Calculated properties

clean Pd(111), surface Pd atom (bonded to 9 Pd, and to Si of the adsorbate; level with the adsorbate-free surface's top heavy atom; one of 2 alike) beside reacted SiHCl3 (split into Cl3Si (on Pd) and H (on Pd)), θ = 0.95 nm⁻²
functional: PBEsol ΔSCF on r2SCAN+rVV10 geometries
remark: its lab check passed, but had no case like this; other products may be lower
core-level Pd 3d5/2 binding energy (from the Fermi level, calibrated to one measured line): 335.34 eV
core-level Pd 3d5/2 binding-energy shift (relative to the substrate's own line): 0.26 eV

amorphous In-Zn mixed oxide with a molar In-to-Zn ratio of 1:5, Zn atom (bonded to 4 O; 2.52 Å from the defect) at interstitial H (charge -1; as a hydroxyl; nearest metals Zn at 2.5 Å, Zn at 2.5 Å, Zn at 2.5 Å, Zn at 2.6 Å and Zn at 3.1 Å)
functional: HSE06 on r2SCAN geometries
remark: such values missed their lab check; a learned potential made the glass; it may ionize in a larger cell; metals trap two of the electrons, and in HSE06 such forms are almost never as stable as charge +1
quadrupole coupling C_Q of ⁶⁷Zn: -20.9 MHz

hydroxylated monoclinic HfO₂(001) (bridging OH density 7.6 nm⁻²), band of the Mo-O stretch of O bonded to Mo (one mode per cell) at the reacting site after the step O-H* + O-MoO2Cl* → (O)2MoO2* + HCl (earlier: MoO2Cl2 binds at O-H and loses Cl as HCl), supercell cross-section 1.1 nm²
functional: rev-vdW-DF2
remark: such values missed their lab check in r2SCAN+rVV10; the product may have lower forms
harmonic wavenumber: 986 cm-1

amorphous In-Ga mixed oxide with a molar In-to-Ga ratio of 2:1, O atom (bonded to 3 In; 3.93 Å from the defect) at interstitial H (charge -1; as H on metal; nearest metals In at 1.8 Å, In at 2.0 Å, In at 2.1 Å, Ga at 3.2 Å and In at 3.5 Å)
functional: r2SCAN meta-GGA
remark: such values missed their lab check; a learned potential made the glass; usually not the lowest form at this charge
quadrupole coupling C_Q of ¹⁷O: 5.26 MHz
field-gradient asymmetry η: 0.66

transfer of one hydrogen atom from (CH₃)₃CNH₂* to the surface, leaving CH₃C(CH₂)(CH₃)NH₂*, on Mo(110) initially covered with 2.3 EtCp groups/nm², cell cross-section 1.75 nm^2
functional: harmonic transition-state theory on optB88-vdW//rev-vdW-DF2
remark: the same calculation in rev-vdW-DF2 missed its lab check on clean surfaces' barriers; any barrier to entering the layer is left out; may be too fast, as any rise to the separated fragments isn't counted
log10 of the reaction probability per collision from the gas (300 °C, if the layer doesn't block it): -4.4

h-boron nitride (P6₃/mmc, hexagonal), N_B-Al_B pair, at the measured lattice, charge -1, spin 1/2, about C1 symmetry, nucleus: N with 3 B at 1.43 to 1.48 Å, 1.48 Å from the atom with the most spin, the lower in isotropic coupling's size of 2 such
functional: HSE06 hybrid DFT
remark: this charge is never the stable one; a lower, rearranged state exists
net p spin on the atom (in its PAW sphere): 0.022 electrons

RuCp2 adsorbed on AlN(10-10), with one F on each top Al and one H on each top N, undissociated, 1.08 molecules/nm²
functional: r2SCAN+rVV10
remark: not checked against measurements
adsorption energy (negative if bound): -0.57 eV

an extra Ar atom in amorphous Ta4N5, mean over cells, without zero-point energy
functional: RPBE on rescaled r2SCAN geometries
remark: not checked against measurements; a most stable site has a host atom moved to another place, and a lower one may have been missed; a cell of the glass isn't fully settled; a learned potential made the glass
solution energy at the most stable site (per atom, from Ar gas): 3.19 eV

ordered AlSb₀.₅As₀.₅ (P4̄m2, tetragonal), Cl_As defect, chemically ordered alloy
functional: r2SCAN+rVV10
Bader charge of the Cl atom (defect charge +2): -0.91 e
Bader charge of the Cl atom (defect charge 0): -0.96 e

ZrN(100) surface carrying 4.8 adsorbed bromine atoms per nm², with no adsorbates beforehand, 0.84 nm^2 surface supercell
functional: r2SCAN+rVV10
remark: from a provisional projection
mean Br-Zr ICOHP (added Br bonded to 1 Zr): -4.72 eV
mean Br-Zr bond order ICOBI (added Br bonded to 1 Zr): 0.91

reaction 2 Ni(CH2CHCH2)Cp(g) + 17/2 [AlH(CH3)2]2(g) → Ni2Al3(s) + 2 Al(CH2CHCH2)(CH3)2(g) + 2 AlCp(g) + 10 Al(CH3)3(g) + 17/2 H2(g)
functional: CCSD(T) with measured sublimation enthalpies and rev-vdW-DF2's formation energy of the solid
reaction enthalpy at 298 K: 3.63 eV

reaction Si3H8* → SiH3SiH2* + SiH3* on Ni-terminated δ-Ni2Si(100) (axes b < a < c) precovered with 13.4 Si per nm², cell cross-section 1.05 nm^2
functional: RPBE//rev-vdW-DF2
remark: the surface itself rearranges
reverse activation barrier from the separately adsorbed products: 2.36 eV
energy of the transition state relative to the gas-phase reactant: 1.18 eV